We ran rev-vdW-DF2 on the reaction CH2CH* + O* → C2H2* + OH* on Mo(321) (remark: this method missed its lab check) and found that its Ea relative to separately adsorbed reactants is 1.24 eV.